Crystal & Space group & Method & Spin-wave bandwidth (linear response) [meV] & Linear-response Curie–Weiss temperature Θ_CW [K] & Linear-response magnon speed [km/s] \\
\hline
BaFe2Se4 & I4/m & r2SCAN linear response & 227 & -2092 & 101.3 \\
Ni2MnSe3 & P63/mcm & r2SCAN linear response & 282 & -586 & 57.1 \\